Calculated properties

Formula  Functional  Remark  Result
In0.5Ga0.5P/In0.25Al0.75P on GaAs(110)  HSE06 + SOC  -  CBO (In0.25Al0.75P relative to In0.5Ga0.5P) -0.146 eV; VBO (In0.5Ga0.5P relative to In0.25Al0.75P) 0.354 eV; calculated band gap of In0.5Ga0.5P 1.945 eV; calculated band gap of In0.25Al0.75P 2.154 eV
MgxZn1−xO (x = 0.375)/CdxZn1−xO (x = 0.1875) interface, (10−10) orientation, at the in-plane lattice constant of Mg0.0625Zn0.9375O  HSE06 + SOC  -  CBO (Cd0.1875Zn0.8125O relative to Mg0.375Zn0.625O) -0.888 eV; calculated band gap of Mg0.375Zn0.625O 3.312 eV; calculated band gap of Cd0.1875Zn0.8125O 1.955 eV
Zn0.9375Cd0.0625S0.125Te0.875/CdxMg1−xS (x = 0.3125) interface, (110) orientation, at the in-plane lattice constant of InP  HSE06 + SOC  -  CBO (Cd0.3125Mg0.6875S relative to Zn0.9375Cd0.0625S0.125Te0.875) -0.574 eV; VBO (Zn0.9375Cd0.0625S0.125Te0.875 relative to Cd0.3125Mg0.6875S) 1.951 eV; calculated band gap of Zn0.9375Cd0.0625S0.125Te0.875 1.813 eV; calculated band gap of Cd0.3125Mg0.6875S 3.189 eV
AlAs1−xPx (x = 0.25)/Zn0.0625Mg0.9375S0.5Se0.5 interface, (110) orientation, at the in-plane lattice constant of In0.0625Al0.9375As  HSE06 + SOC  this method failed a lab check: barrier for electrons  CBO (Zn0.0625Mg0.9375S0.5Se0.5 relative to AlAs0.75P0.25) 0.181 eV
Sr0.5Pb0.5Zr0.75Ti0.25O3/LaLuO3 interface, (001) orientation, at the in-plane lattice constant of Sr0.5Pb0.5Zr0.75Ti0.25O3  a dielectric-dependent hybrid + SOC  this method failed a lab check: barrier for electrons  CBO (LaLuO3 relative to Sr0.5Pb0.5Zr0.75Ti0.25O3) 2.848 eV
In0.25Al0.75As0.1875P0.8125/AlAs1−xPx (x = 0.6875) interface, (110) orientation, at the in-plane lattice constant of GaAs  HSE06 + SOC  -  CBO (AlAs0.3125P0.6875 relative to In0.25Al0.75As0.1875P0.8125) -0.129 eV; VBO (In0.25Al0.75As0.1875P0.8125 relative to AlAs0.3125P0.6875) 0.001 eV; calculated band gap of In0.25Al0.75As0.1875P0.8125 2.114 eV; calculated band gap of AlAs0.3125P0.6875 1.986 eV
Si1−xGex (x = 0.46875)/Ge interface, (001) orientation, at the in-plane lattice constant of Si0.25Ge0.75  HSE06 + SOC  -  CBO (Ge relative to Si0.53125Ge0.46875) 0.327 eV; VBO (Si0.53125Ge0.46875 relative to Ge) -0.430 eV; calculated band gap of Si0.53125Ge0.46875 0.807 eV; calculated band gap of Ge 0.704 eV
KxAg1−xSbO3 (x = 0.5)/KTaxNb1−xO3 (x = 0.25) interface, (001) orientation, at the in-plane lattice constant of K0.5Ag0.5SbO3  a dielectric-dependent hybrid + SOC  this method failed a lab check: barrier for electrons  CBO (KTa0.25Nb0.75O3 relative to K0.5Ag0.5SbO3) 1.466 eV